Calculated properties

r2SCAN meta-GGA predicts that amorphous zinc tin tungsten gallium oxide (Zn<sub>0.41</sub>Sn<sub>0.25</sub>W<sub>0.2</sub>Ga<sub>0.14</sub>O<sub>1.72</sub>) (remark: a learned potential made the glass) has a static dielectric constant of 11.773.
r2SCAN meta-GGA gives amorphous hafnium silicon lanthanum oxide (Hf<sub>0.46</sub>Si<sub>0.39</sub>La<sub>0.15</sub>O<sub>1.925</sub>) (remark: a learned potential made the glass) a static dielectric constant of 11.855.
r2SCAN meta-GGA gives amorphous SiC<sub>0.724</sub> (2.380 g/cc) (remark: a learned potential made the glass) a static dielectric constant of 15.056.
r2SCAN meta-GGA predicts that amorphous tantalum barium oxide (Ta<sub>0.88</sub>Ba<sub>0.12</sub>O<sub>2.32</sub>) (remark: a learned potential made the glass) has a static dielectric constant of 17.236.
r2SCAN meta-GGA gives amorphous Si-Zr-Ge-O (cation ratio Si:Zr:Ge = 64:20:16) (remark: a learned potential made the glass) a static dielectric constant of 6.296.
r2SCAN meta-GGA predicts that amorphous Zr52Ta38Al10 oxide (remark: a learned potential made the glass) has a static dielectric constant of 19.438.
r2SCAN meta-GGA gives amorphous hafnium aluminum titanium oxide (Hf<sub>0.61</sub>Al<sub>0.23</sub>Ti<sub>0.16</sub>O<sub>1.885</sub>) (remark: a learned potential made the glass) a static dielectric constant of 17.123.
r2SCAN meta-GGA predicts that amorphous lanthanum niobium oxide (La<sub>0.56</sub>Nb<sub>0.44</sub>O<sub>1.94</sub>) (remark: a learned potential made the glass) has a static dielectric constant of 21.955.
r2SCAN meta-GGA predicts that amorphous LaAlScON (26.9 at.% La, 14.8 at.% Al, 3.1 at.% Sc, 31.5 at.% O and 23.8 at.% N) (remark: a learned potential made the glass) has a static dielectric constant of 24.252.
r2SCAN meta-GGA gives amorphous silicon boron titanium oxide (Si<sub>0.59</sub>B<sub>0.31</sub>Ti<sub>0.1</sub>O<sub>1.845</sub>) (remark: a learned potential made the glass) a static dielectric constant of 4.018.
r2SCAN meta-GGA gives amorphous zinc indium silicon oxide (Zn<sub>0.37</sub>In<sub>0.35</sub>Si<sub>0.28</sub>O<sub>1.455</sub>) (remark: a learned potential made the glass) a static dielectric constant of 10.907.
r2SCAN meta-GGA predicts that amorphous B-Al-O (cation ratio B:Al = 65:35) (remark: a learned potential made the glass) has a static dielectric constant of 4.610.
r2SCAN meta-GGA predicts that amorphous tantalum titanium zirconium silicon oxide (Ti/(Ta+Ti+Zr+Si) = 0.13, Zr/(Ta+Ti+Zr+Si) = 0.12, Si/(Ta+Ti+Zr+Si) = 0.11) (remark: a learned potential made the glass) has a static dielectric constant of 17.558.
r2SCAN meta-GGA predicts that amorphous silicon lanthanum oxide (Si<sub>0.66</sub>La<sub>0.34</sub>O<sub>1.83</sub>) (remark: a learned potential made the glass) has a static dielectric constant of 9.753.
r2SCAN meta-GGA gives amorphous aluminum phosphorus silicon oxide (Al<sub>0.59</sub>P<sub>0.23</sub>Si<sub>0.18</sub>O<sub>1.82</sub>) (remark: a learned potential made the glass) a static dielectric constant of 6.083.
r2SCAN meta-GGA gives amorphous HZO (Hf:Zr = 55:45) (remark: a learned potential made the glass) a static dielectric constant of 20.394.
r2SCAN meta-GGA gives amorphous Se-Ge-In (8 at.% Ge and 5 at.% In, balance Se) (remark: a learned potential made the glass) a static dielectric constant of 9.952.
r2SCAN meta-GGA predicts that amorphous tantalum hafnium oxide (Ta<sub>0.6</sub>Hf<sub>0.4</sub>O<sub>2.3</sub>) (remark: a learned potential made the glass) has a static dielectric constant of 19.303.
r2SCAN meta-GGA predicts that amorphous Se-P-Ge-As (12 at.% P, 11 at.% Ge and 9 at.% As, balance Se) (remark: a learned potential made the glass) has a static dielectric constant of 10.343.
r2SCAN meta-GGA gives amorphous SiYON (30.1 at.% Si, 11.7 at.% Y, 19.2 at.% O and 39 at.% N) (remark: a learned potential made the glass) a static dielectric constant of 11.601.
r2SCAN meta-GGA gives amorphous hafnium silicon aluminum oxide (Hf<sub>0.4</sub>Si<sub>0.32</sub>Al<sub>0.28</sub>O<sub>1.86</sub>) (remark: a learned potential made the glass) a static dielectric constant of 10.577.
r2SCAN meta-GGA predicts that amorphous B-C-N (33 at.% C and 13 at.% N, balance B, 2.160 g/cc) (remark: a learned potential made the glass) has a static dielectric constant of 11.541.
r2SCAN meta-GGA gives amorphous Te-Se-Ge (34 at.% Se and 30 at.% Ge, balance Te) (remark: a learned potential made the glass) a static dielectric constant of 15.846.
r2SCAN meta-GGA gives amorphous Ti-doped ZrO<sub>2</sub> (10 cation % Ti) (remark: a learned potential made the glass) a static dielectric constant of 23.894.
r2SCAN meta-GGA predicts that amorphous tantalum lanthanum oxide (Ta<sub>0.57</sub>La<sub>0.43</sub>O<sub>2.07</sub>) (remark: a learned potential made the glass) has a static dielectric constant of 20.311.
r2SCAN meta-GGA predicts that amorphous hafnium lanthanum scandium oxide (Hf<sub>0.82</sub>La<sub>0.09</sub>Sc<sub>0.09</sub>O<sub>1.91</sub>) (remark: a learned potential made the glass) has a static dielectric constant of 21.581.
r2SCAN meta-GGA gives amorphous aluminum silicon magnesium oxide (Al<sub>0.57</sub>Si<sub>0.23</sub>Mg<sub>0.2</sub>O<sub>1.515</sub>) (remark: a learned potential made the glass) a static dielectric constant of 7.076.
r2SCAN meta-GGA predicts that amorphous HfLaAlON (17.1 at.% Hf, 15.1 at.% La, 7.5 at.% Al, 44.6 at.% O and 15.7 at.% N) (remark: a learned potential made the glass) has a static dielectric constant of 21.025.
r2SCAN meta-GGA predicts that amorphous Te-Ge-Ga (24 at.% Ge and 19 at.% Ga, balance Te) (remark: a learned potential made the glass) has a static dielectric constant of 20.370.
r2SCAN meta-GGA gives amorphous Ta65La17Hf10Bi8 oxide (remark: a learned potential made the glass) a static dielectric constant of 20.406.
r2SCAN meta-GGA predicts that amorphous AlSiON (22.8 at.% Al, 17.9 at.% Si, 38 at.% O and 21.4 at.% N) (remark: a learned potential made the glass) has a static dielectric constant of 8.160.
r2SCAN meta-GGA predicts that amorphous germanium tantalum oxide (Ge<sub>0.6</sub>Ta<sub>0.4</sub>O<sub>2.2</sub>) (remark: a learned potential made the glass) has a static dielectric constant of 9.714.